Simulation summary

| Crystal | Symmetry | System | Theory | Remark | Result |
|---|---|---|---|---|---|
| bare (0001)-oriented slab of hexagonal La2O3 | - | N atom (bonded to 2 C and Hf, and to La of the surface; one of 3 alike) of intact adsorbed Hf(NMe2)4, adsorbed at a surface density of 0.83 × 10¹⁴ per cm² | r2SCAN on r2SCAN+rVV10 geometries | a little less sure, as it converged slowly | q_Bader(N) with the core hole (hole charge included) -1.21 e; change in adsorbate Bader electron population from the ground state to the core-hole state (overestimates electron transfer) 0.16 |
| amorphous gallium-zinc oxide (1:5 Ga:Zn) | - | O atom (neighbours Zn at 1.95 Å (which has 4 O), Zn at 1.97 Å (4 O), Zn at 1.97 Å (4 O), Zn at 2.00 Å (4 O)), no defects, quench #2, broadening = 1 eV, energy calibrated to expt. ZnO peak | r2SCAN with a full core hole | such values missed their lab check; a learned potential made the glass | oxygen K-edge photoabsorption onset (defined by σ reaching 0.25 Mb) 532.43 eV; O K-edge absorption centroid position in the 528–548 eV window 538.43 eV; position of the 1st of 2 absorption peaks at the O K edge 535.2 eV; energy position of oxygen K-edge XANES peak 2 of 2 540.5 eV |
| rock-salt PbSe | Fm-3m | W_{Pb} center | r2SCAN+rVV10 with HSE06 band edges | a charge may not be stable; a further charge may be stable; this method missed its lab check | maximum stable charge state 4 e |
| amorphous InGaZnO4 of low density (5.24 g/cm³) | - | In atom (neighbours O at 2.10, 2.21, 2.27, 2.27, 2.27 and 2.43 Å; H at 2.31 Å; nearest metal Zn at 3.01 Å; 2.31 Å from the defect) at an O vacancy with one H 4.1 Å away (charge 0; as H on metal; the missing O was bonded to 2 In and 1 Zn; the metals nearest to the vacant site are In at 1.8 Å, In at 1.9 Å, Zn at 2.2 Å, Zn at 2.5 Å and In at 3.5 Å) | HSE06 on r2SCAN geometries | not checked against measurements; a learned potential made the glass; this method's Ga and In couplings were 30 to 70% too small in two measured radicals; the isotropic part lacks core polarization; this form is never the stable one in HSE06 | A_iso(¹¹⁵In) 164 MHz; ¹¹⁵In hyperfine coupling tensor principal component (smallest in magnitude) 161 MHz; intermediate-magnitude principal value of the ¹¹⁵In hyperfine tensor 161 MHz; ¹¹⁵In HFCC (largest-magnitude principal component) 171 MHz |
| the gas-phase dissociative ionization e⁻ + PdF(acac) → Pd(acac) + F⁺ + 2 e⁻ | - | acac: acetylacetonato | r2SCAN-D4//ωB97X-D3(BJ) | not checked against measurements | 0 K thermochemical threshold energy 21.35 eV |
| amorphous In-Zn oxide (In:Zn = 1:1) | - | O atom (bonded to 3 In and 1 Zn at 1.95 to 2.22 Å), defect-free, quenched sample 7 | HSE06 on r2SCAN geometries | such values missed their lab check; a learned potential made the glass | electric quadrupole coupling constant C_Q of the O-17 nucleus 3.33 MHz |
| gas-phase dissociative ionization e⁻ + SbMe2(OSiMe3) → SbMe(OSiMe3) + CH3⁺ + 2 e⁻ | - | - | CCSD(T)//ωB97X-D3(BJ) | not checked against measurements | 0 K thermochemical threshold energy 12.34 eV |
| gas-phase abstraction Ni(Me-amd)2 + CH3 → Ni(CH3NC(CH3)NCH2)(Me-amd) + CH4 | - | Me-amd: N,N'-dimethylacetamidinate | PW6B95-D3(BJ)//ωB97X-D3(BJ) | the same calculation in ωB97M-V missed its lab check on activation energies | enthalpy of the doublet transition state relative to the separated reactants at 298 K 15.2 kJ mol⁻¹ |